Computed values

With r²SCAN+D3(BJ), we obtain for the (11-20) surface of SrCu2Se2 (space group P-3m1) (4.1 Å film) a surface energy γ of 0.57 J m-2.
Calculations on the (110) face of tetragonal Al₂CS (space group #122) (5.3 Å thick layer) with HSE yield a surface energy γ of 1.63 J m-2.
Calculations on the (110) face of orthorhombic Sn₄Rh (space group #68) (8.3 Å thick layer) with HSE (remark: doubtful: it includes the strain energy of another functional's geometry) yield a surface energy γ of 0.74 J m-2.
With HISS, we obtain for the (110) face of tetragonal CuCa₃N₂O (space group #123) (9.8 Å thick layer) (remark: doubtful: it includes the strain energy of another functional's geometry) a surface energy γ of 0.63 J m-2.
Calculations on the (0001) surface of ZrCu3 (space group P63/mmc) (8.4 Å film) with r²SCAN+SOC (remark: doubtful: it includes the strain energy of another functional's geometry) yield a surface energy γ of 1.86 J m-2.
Calculations on the (10-10) surface of YNiIn (space group P-62m) (12.7 Å film) with r²SCAN+rVV10 yield a surface energy γ of 1.71 J m-2.
With DFT-LDA, we obtain for the (100) face of orthorhombic IrGe (space group #62) (5.6 Å thick layer) (remark: doubtful: it includes the strain energy of another functional's geometry) a surface energy γ of 2.51 J m-2.
Calculations on the (010) face of monoclinic Sc₄NS (space group #12) (8.4 Å thick layer) with r²SCAN yield a surface energy γ of 1.55 J m-2.
Calculations on the (110) face of cubic AlNiRuMg (space group #216) (12.6 Å thick layer) with optB86b-vdW (remark: doubtful: it includes the strain energy of another functional's geometry) yield a surface energy γ of 2.07 J m-2.
Calculations on the (001) surface of Sr2In2Al (space group C2/m) (10.5 Å film) with r²SCAN+rVV10 yield a surface energy γ of 0.76 J m-2.
With EAM (force field), we obtain for the (112̄0) face of hexagonal AgCo₃ (space group #187) (6.4 Å thick layer) a surface energy γ of 1.62 J m-2.
Calculations on the (112̄0) face of rhombohedral AlZr₆O (space group #148) (12.5 Å thick layer) with r²SCAN+SOC (remark: doubtful: it includes the strain energy of another functional's geometry) yield a surface energy γ of 2.04 J m-2.
Calculations on the (001) face of orthorhombic IrTa (space group #51) (14.4 Å thick layer) with GGA-PBEsol yield a surface energy γ of 2.76 J m-2.
Calculations on the (110) face of tetragonal GaCu₄Y₅ (space group #123) (9.7 Å thick layer) with HSE (remark: doubtful: it includes the strain energy of another functional's geometry) yield a surface energy γ of 1.14 J m-2.
Calculations on the (112̄0) face of rhombohedral InAuPd (space group #166) (6.6 Å thick layer) with HSEsol+SOC (remark: doubtful: it includes the strain energy of another functional's geometry) yield a surface energy γ of 0.95 J m-2.
With rev-vdW-DF2, we obtain for the (100) face of monoclinic Nb₅Ta₆ (space group #12) (17.6 Å thick layer) (remark: doubtful: it includes the strain energy of another functional's geometry) a surface energy γ of 2.77 J m-2.